First-principles data

Ir3RhAl6 (P3m1, trigonal), neutral Va_{Al} (site 5 of 6), 30-atom supercell, elemental reference states / r²SCAN / formation energy: 3.31 eV
TlGaO2 (Ima2, orthorhombic), neutral Ar_{i}, 32-atom supercell, elemental reference states / r²SCAN / formation energy: 3.87 eV
Ta7NbC8 (P2/m, monoclinic), neutral Va_{C} (site 3 of 4), 32-atom supercell, elemental reference states / WC (remark: doubtful: it includes the strain energy of another functional's geometry) / formation energy: 0.79 eV
Hf4S7Se, neutral Hf vacancy (site 2 of 4) in a sheet, 36-atom cell, from the pure elements / GGA-PBEsol (remark: doubtful: the cell, or its vacuum, may be too small for this result) / formation energy: 7.87 eV
CdIn2GeO6 (R3), neutral In-on-Ge antisite, 40-atom cell, from the pure elements / r²SCAN / formation energy: 2.35 eV
Pd3Cu3Ga2 (Pmmm, orthorhombic), neutral Va_{Cu} (next to 4 Cu, 4 Ga and 4 Pd), 32-atom supercell, elemental reference states / optB88-vdW (remark: doubtful: it includes the strain energy of another functional's geometry) / formation energy: 0.47 eV
MgCd2Cl6, neutral Va_{Cl} (next to 1 Cd and 2 Mg) in a sheet, 27-atom supercell, elemental reference states / GGA-PBEsol / formation energy: 3.67 eV
In3NPSb (Cm, monoclinic), neutral Va_{Sb} (site 2 of 2), 36-atom supercell, elemental reference states / OFR2 (remark: doubtful: it includes the strain energy of another functional's geometry) / formation energy: 0.88 eV
CaPdAu (C2/m, monoclinic), neutral Va_{Ca}, 36-atom supercell, elemental reference states / PET-MAD-S 1.6 (machine-learned potential) / formation energy: 1.41 eV
MgLa2Sn9 (P4/mmm, tetragonal), neutral Va_{La}, 24-atom supercell, elemental reference states / PET-MAD-S 1.6 (machine-learned potential) / formation energy: 2.90 eV
AgCu2Al5 (Cm, monoclinic), neutral Va_{Cu} (next to 2 Ag, 5 Al and 5 Cu), 24-atom supercell, elemental reference states / SCAN+rVV10 (remark: doubtful: it includes the strain energy of another functional's geometry) / formation energy: 0.85 eV
Ca2MnWN4 (Pmn21), neutral N vacancy (site 2 of 3), 32-atom cell, from the pure elements / r²SCAN / formation energy: 3.22 eV